DFT (PBEsol) run on ZnAl2SnN4 (Pm) finished: directionally averaged hole effective mass (harmonic mean) = 0.493 m0, Γ-point frequency of the computational cell's topmost phonon branch = 723.1 1/cm
DFT (r2SCAN) run on (110)-oriented PdAuSn surface (I4mm), 7.5 Å film finished: calculated VBM–CBM gap = 0.00 eV
DFT (r2SCAN) run on Sn4BiP2 (C2/m) finished: volume per atom = 25.8 Å³/atom
HISS run on In4GaAl3N8 (Cm), neutral point defect Ga_Al (site 1 of 3), 32-atom cell finished: calculated widest gap in the density of states around EF = 2.653 eV, calculated energy gap between occupied and unoccupied states = 2.653 eV
DD-RSH-CAM run on Ba2LaTaO6 (R-3) finished: calculated widest gap in the density of states around EF = 6.386 eV, calculated energy gap between occupied and unoccupied states = 6.386 eV
hybrid DFT (HSE06) run on MgGeP2 (I-42d) finished: calculated widest gap in the density of states around EF = 2.148 eV, calculated energy gap between occupied and unoccupied states = 2.148 eV; vs observed: MgGeP2 (sphalerite, F-43m): band gap 2.0 eV
hybrid DFT (HSE06) run on (010)-oriented Hf2NbAl surface (Cmcm), 14.8 Å film finished: density of states within about 0.2 eV of the Fermi energy = 0.857 states/eV per atom
r2SCAN+rVV10+SOC run on SnGe4Si (P1), In substituting for Sn (next to 2 Ge and 2 Si), 1 in 4 finished: density of states within about 0.4 eV of the Fermi energy = 0.147 states/eV per atom